crystal	symmetry	method	remark	highest zone-center phonon frequency [cm-1]
ordered MoSe1.5Te0.5	Imm2	MACE-MPA-0+D3(BJ) (machine-learned potential)	without LO-TO splitting	331
CuRuTi2	P4/mmm	MACE-MPA-0 (machine-learned potential)	without LO-TO splitting	271